Formula	Symmetry	Method	Remark	Result
La3AlO	Pm-3m	PET-MAD-S 1.6 (machine-learned potential)	without LO-TO splitting	highest Γ-point phonon frequency 322 cm⁻¹
TiMnRhGe	F-43m, no. 216	r²SCAN	-	E_form -0.54 eV/atom
LuGa2Ge2	I4/mmm, no. 139	r²SCAN	-	crystal density 7.659 g/cm³; mean nearest-neighbour distance 2.627 Å; length of lattice vector a 4.790 Å; unit-cell parameter c 8.687 Å; average Lu-site bond length (18 nearest neighbors) 3.384 Å
Li2Cd2PSb	R3m	HSE	-	E_form -0.48 eV/atom
BiO2	C2/c, no. 15	PET-OMat-S (machine-learned potential)	-	lattice thermal conductivity at 300 K, averaged over x, y and z 3.010 W m⁻¹ K⁻¹; lattice thermal conductivity (κxx + κyy + κzz)/3 at 300 K with one isotope per element 3.011 W m⁻¹ K⁻¹
Hf3MoW2N6	R32, no. 155	AM05	-	average DOS within approximately ±0.4 eV of the Fermi level 0.416 states/eV per atom
HfWO4	Cmmm, no. 65	MS2	-	calculated energy gap 0.00 eV
Fr2PdPtO4	Amm2	r²SCAN	-	V/N 25.7 A^3/atom
SrPdP	P-6m2	AM05	-	average DOS within approximately ±0.2 eV of the Fermi level 0.417 states/eV per atom; average vF 6.501 10⁵ m/s
HfTi2PtS8	C2/m, no. 12	HSE	-	V/N 20.5 A^3/atom
LiCdSb	P63mc	GGA-PBEsol	doubtful: the gap is so narrow that the bands may be crossed or inverted	calculated energy gap 0.14 eV
Cs2KRbCa4Sb4	I4mm	PET-OMat-S (machine-learned potential)	-	Voigt–Reuss–Hill shear modulus 8.49 GPa; E_VRH 21.89 GPa; maximum zone-centre vibrational frequency of the computational cell 215.4 cm⁻¹; energy relative to the composition-weighted average of CsRbCa2Sb2 and CsKCa2Sb2 in their P4mm forms 0.207 meV atom⁻¹; ν_VRH 0.289; isotropic aggregate VP 2.912 km s⁻¹